rhombohedral NbNaSe3 in R-3, No. 148 / HSE06 / calculated lowest direct bandgap: 1.775 eV
tetragonal B2PAs in P-4m2, No. 115 / optB86b-vdW / calculated lowest direct bandgap: 1.356 eV
orthorhombic Rb3Br2Cl in Cmcm, No. 63 / DD-r2SCANH / calculated lowest direct bandgap: 7.667 eV
zinc-blende SiC, +3% (111) biaxial strain / LAK / calculated lowest direct bandgap: 5.251 eV [lab value: unstrained SiC (3C, F-43m): smallest direct gap = 5.8 eV (X5v-X1c critical point transition, assigned with band calculation, reflectivity)]
tetragonal Al2GeS in I-42d, No. 122, -0.5% (110) biaxial strain / PBE0+SOC / calculated lowest direct bandgap: 2.742 eV / strain energy: 0.509 meV/atom / mean in-plane normal stress in the tension-positive convention: -0.747 GPa
trigonal AlGeO3 in P-31m, No. 162, P = 5 GPa / DD-r2SCANH / calculated lowest direct bandgap: 6.893 eV
Mg2Hg2Se3Te in P3m1 / HSEsol / calculated lowest direct bandgap: 0.796 eV
hexagonal AgSr2LiSb2 in P-6m2, No. 187 / HSE06 / calculated lowest direct bandgap: 1.270 eV / reciprocal of the direction-averaged inverse hole effective mass: 0.133 mₑ